Within binary-encounter-Bethe (BEB) theory on G0W0 levels//ωB97X-D3(BJ), gaseous GeF(OH)3 (name: fluorotrihydroxygermane) (remark: this method missed its lab check) is found to have a peak total electron-impact ionization cross section of 9.58 Å². Within rev-vdW-DF2, CH2CHCH2 on IrSi(011) (axes b < a < c), Si termination, precovered with 5.1 Cl per nm² (lateral cell area: 1.57 nm²) is found to have a shortest bond from adsorbate C to surface Ir of 2.17 Å, a longest C-H bond length within the adsorbate of 1.10 Å and a longest C-C bond length within the adsorbate of 1.48 Å. the second intermediate in the aqueous cleavage of the Si-N bond of SiF3-NHCH3 (a cluster model of SiCN) by HF (3 further explicit waters, etchant at 1 mol/L, associative path; at this point: adduct) was studied in B3LYP-D4/C-PCM, where its Si-N distance (bond to the leaving group) equals 1.905 Å. Within r2SCAN on r2SCAN+rVV10 geometries, an O atom (in HO2; bonded to O, and to Si of the surface) of reacted O2 (turned into HO2 (with H from the slab, on Si)) on β-Si3N4(0001) with 6.0 Si-H and 6.0 NH per nm² (adsorbate coverage of 0.67 per nm²) (remark: other products may be lower) is found to have a Bader charge of O (ground state) of -0.86 e. Within r2SCAN on r2SCAN+rVV10 geometries, a C atom (in C5H2F5O2; bonded to 3 F and C) of reacted hexafluoroacetylacetone (enol) (split into C5H2F5O2 (on Al and N) and F (on Al)) on clean (10-10)-oriented AlN surface (adsorbate coverage of 1.08 per nm²) (remark: other products may be lower; less sure, as electrons probably drifted into a level that the hole pulls down) is found to have a Bader charge of C (with the core hole, counting its charge) of 0.84 e and an adsorbate's gain of Bader electrons with the core hole (which overstates the charge transfer) of 0.44. MoOCl4 adsorbed on Si-terminated Mo3Si(110) precovered with 14.8 H per nm² (1.35 nm² cell) was studied in r2SCAN+rVV10//rev-vdW-DF2 (remark: the same calculation in rev-vdW-DF2 missed its lab check on clean surfaces; the layer rearranges into a higher form than its reference, and a lower one may exist; it may split as it lands), where its adsorption energy (negative if bound) equals -3.56 eV and its change in adsorption energy from the clean surface (positive if weaker) equals 0.12 eV. Within r2SCAN on HSE06 geometries, niobium substituting for magnesium (Nb_Mg) in B1 magnesia (charge +1, spin 1, about D4h symmetry, nucleus: O with 6 Mg at 2.08 to 2.11 Å, 4.7 Å from the atom with the most spin, mean of 8 alike) is found to have a quadrupole coupling eQVzz/h of ¹⁷O of -0.05 MHz and a net spin on the atom (in its Voronoi cell) of 0.001 electrons. a Si dangling bond (backed by three Si) with Al in place of the Si near the interface of SiO2 on Si0.75Ge0.25(001) strained to Si (at a depth of 0.8 Å in the Si0.75Ge0.25 from interface 2) was studied in DFT-HSE06 (remark: one site in one model), where its net spin moment (charge state -1) equals 1 μB, its length of the Al atom's shortest bond, to Si (charge state -1) equals 2.409 Å, its intrinsic atomic orbital (IAO) charge of the Al atom (charge state -1) equals 0.00 e and its largest Hirshfeld spin of one atom, on Al (charge state -1) equals 0.32 μB. Within DFT-HSE06, potassium at an interstitial site (K_i) in zincblende cadmium(II) sulfide (F-43m) (remark: a lower state may be missing; this method missed its lab check) is found to have a highest stable charge of 1 e and a lowest stable charge of 0.00 e. Within B2GP-PLYP-D3(BJ)//ωB97X-D3(BJ), the gas-phase ion-pair formation e⁻ + Cu(acac)(NMe3) → Cu(acac)⁻ + NMe3⁺ + e⁻ (acac: acetylacetonato) (remark: not checked against measurements) is found to have a thermochemical threshold energy at 0 K of 8.82 eV. An O atom (bonded to 3 In and 1 Zn; 3.16 Å from the defect) at an O vacancy (charge +2; the missing O was bonded to 2 In, 1 Ga and 1 Zn; nearest metals In at 2.3 Å, Zn at 2.5 Å, Ga at 2.8 Å, In at 2.8 Å and Ga at 3.0 Å) in amorphous In-Ga-Zn-O (In:Ga:Zn = 1:1:2) was studied in LAK on r2SCAN geometries (remark: such values missed their lab check; a learned potential made the glass), where its quadrupole coupling C_Q of ¹⁷O equals -2.79 MHz. Within DFT-r2SCAN, a Zn atom (bonded to 4 O; 3.08 Å from the defect) at interstitial H (charge -1; as H on metal; nearest metals Zn at 1.7 Å, Zn at 1.7 Å, Zn at 3.1 Å, Zn at 3.1 Å and Zn at 3.3 Å) in amorphous In-Ga-Zn-O (In:Ga:Zn = 1:3:6) (remark: not checked against measurements; a learned potential made the glass; usually not the lowest form at this charge; without the cell's charged background, about 0.2 eV higher per unit of positive charge; with the core hole its sign may differ) is found to have an initial-state Zn 1s binding-energy shift (relative to its element's mean in the defect-free film) of 0.01 eV and an initial-state Zn 1s binding-energy shift (relative to the same atom without the defect) of -0.08 eV. An O atom (bonded to 2 In and 2 Zn; 3.28 Å from the defect) at an O vacancy holding two H (charge +2; as one H on metal and a hydroxyl; the missing O was bonded to 3 In and 1 Zn; nearest metals In at 2.1 Å, In at 2.1 Å, Zn at 2.5 Å, In at 2.6 Å and Zn at 3.2 Å) in amorphous In-Ga-Zn-O (In:Ga:Zn = 2:1:3) was studied in DFT-r2SCAN (remark: such values missed their lab check; a learned potential made the glass), where its quadrupole coupling C_Q of ¹⁷O equals -3.31 MHz and its field-gradient asymmetry η equals 0.68. Within DFT-r2SCAN, an In atom (bonded to 7 O; 2.40 Å from the defect) at interstitial H (charge +1; as a hydroxyl; nearest metals In at 2.4 Å, In at 2.4 Å, In at 2.5 Å, In at 2.7 Å and In at 3.5 Å) in a-In2O3 (remark: such values missed their lab check, which had only other elements; a learned potential made the glass; the structure isn't a minimum in HSE06) is found to have a quadrupole coupling C_Q of ¹¹⁵In of -129 MHz and a field-gradient asymmetry η of 0.86. A C atom (bonded to 3 H and N; one of 2 alike) of intact adsorbed HNMe2 on hydroxylated monoclinic HfO2(001), with 7.6 bridging OH per nm² (coverage 0.95 per nm²) was studied in r2SCAN on r2SCAN+rVV10 geometries, where its Bader charge of C (ground state) equals 0.23 e, its Bader charge of C (with the core hole, counting its charge) equals -0.82 e, its adsorbate's gain of Bader electrons with the core hole (which overstates the charge transfer) equals 0.13 and its range of the initial-state C 1s shifts over the like atoms (highest less lowest) equals 0.32 eV. indium- and yttrium-codoped wurtzite AlN, with 4.17% and 4.17% of cation sites occupied, respectively (σ = 0, Al44In2Y2N48 SQS (one configuration), homogeneous P reversal, wurtzite → h-BN-like → inverted wurtzite) was studied in DFT (LDA) (remark: the same calculation in r2SCAN+rVV10 missed its lab check; real films switch at far lower fields), where its intrinsic coercive field from the path's steepest slope (forward) equals 27.8 MV/cm and its intrinsic coercive field from the path's steepest slope (backward) equals 27.0 MV/cm. interstitial H near the interfaces of ZrO2 on an interfacial SiO2 layer on Si(001) (interface 2, first SiO2/ZrO2 contact, site 2.1 Å inside a-SiO2, coordinated by 1 O at q = +1, by 1 Zr at q = -1) was studied in HISS (remark: one site in one model; the same calculation in HSE06 missed its lab check), where its transition level above valence band of Si (+1/-1) equals 0.68 eV. Interstitial H (3.2 Å into the electrode from the electrode's outer plane; nearest its centre are H at 0.0 Å, Ti at 1.8 Å and Ti at 1.8 Å) in a stack of amorphous HfO2 between TiN(001) electrodes was studied in PBEsol on r2SCAN geometries (remark: atoms' shifts narrowly missed their lab check; one small model of the interface; the stack has a lower, rebuilt form), where its initial-state Ti 2p binding-energy shift caused by the defect (mean over 4 atoms 1.8 Å from the defect's centre) equals -0.02 eV, its initial-state N 1s binding-energy shift caused by the defect (mean over 4 atoms 2.0 Å from the defect's centre) equals -0.03 eV and its initial-state N 1s binding-energy shift caused by the defect (mean over 8 atoms 3.5 Å from the defect's centre) equals -0.03 eV. The band of the O-H stretch of hydrogen-bonded OH bonded to two Al (the highest in wavenumber of 4 such; one mode per cell) at the reacting site after the step O-H* + (O)2HfCl2* → (O)3HfCl* + HCl (earlier: HfCl4 binds at O-H and loses Cl as HCl, then the grafted group loses Cl as HCl to another O-H) on hydroxylated α-Al2O3(0001), with 15.3 bridging OH per nm² (1.4 nm² cell) was studied in r2SCAN+rVV10 (remark: not checked against measurements; the product may have lower forms), where its infrared intensity (per cell, field normal to the surface) equals 2.6 km/mol. B on Ga's site next to Fe on Ga's site in wurtzite GaN (P63mc) (net spin 4 μB at charge +1 and 5 μB at charge 0) was studied in HISS (remark: may be a broken-symmetry spin state), where its mass-weighted displacement ΔQ between the charge states (+1/0) equals 4.14 amu^½ Å and its largest displacement of an atom between the charge states (+1/0) equals 0.59 Å. An O atom (bonded to 2 In and 2 Ga; to 1 In and 2 Ga without the defect; 3.08 Å from the defect) at an O vacancy (charge +2; the missing O was bonded to 3 In; nearest metals In at 2.7 Å, In at 2.7 Å, Ga at 2.8 Å, In at 2.9 Å and In at 3.2 Å) in a-InGaO (In:Ga = 1:1) was studied in HSE06 on r2SCAN geometries (remark: such values missed their lab check; a learned potential made the glass), where its quadrupole coupling C_Q of ¹⁷O equals 4.02 MHz. Within PBEsol ΔSCF on r2SCAN+rVV10 geometries, a C atom (in C9H15Pt; bonded to H, 2 C and Pt; one of 2 alike) of the adsorbed product of the step Pt(MeCp)Me3 → C9H15Pt* + H* (Pt(MeCp)Me3 dissociates at a C-H bond of the ring's methyl) on bare Ir(111) surface (adsorbate coverage of 0.98 per nm²) (remark: not checked against measurements; the product may have lower forms) is found to have a core-level C 1s binding-energy shift (relative to C bonded to H, 2 C and Pt in gaseous Pt(MeCp)Me3, C-C 1.43 Å, C-Pt 2.33 Å, after adding the adsorbate-free surface's work function) of 0.28 eV. Within r2SCAN+rVV10, the band of the Ge-H stretch of GeH bonded to Ge and two Si (one mode per cell) at the reacting site after the step Si-H* + Hf(NEtMe)4 → Si-Hf(NEtMe)3* + HNEtMe on H:Si0.5Ge0.5(100)-2×1 with both atoms of every dimer singly H-terminated (A_cell = 1.2 nm²) (remark: one random arrangement of the alloy; the product may have lower forms) is found to have a mean length of the stretching bonds of 1.544 Å and a Cartesian force constant between the bond's two atoms (along the bond) of 14.7 eV/Å². Within transition-state theory on r2SCAN+rVV10, the reaction WF6 → WF5* + F* (dissociative adsorption) on pristine Co(0001) surface (lateral cell area of 0.84 nm²) (remark: this method missed its lab check on barriers; a higher saddle may lie on the way; the saddle covers only a later part of the step) is found to have a log10 of the rate constant of crossing the barrier in s⁻¹ (from the start of the path, 100 °C) of 11.6, a log10 of the rate constant of crossing the barrier in s⁻¹ (from the start of the path, 200 °C) of 11.9, a log10 of the rate constant of crossing the barrier in s⁻¹ (from the start of the path, 300 °C) of 12.0 and a log10 of the rate constant of crossing the barrier in s⁻¹ (from the start of the path, 400 °C) of 12.2.